DFT results

| crystal | symmetry | functional | remark | energy of mixing ΔE_mix (reference states: AgTeF6 and AgTeCl6, both in space group Fm-3m) [meV atom⁻¹] |
|---|---|---|---|---|
| AgTeCl3F3 | #42 | r2SCAN-L | doubtful: it includes the strain energy of another functional's geometry | -3.153 |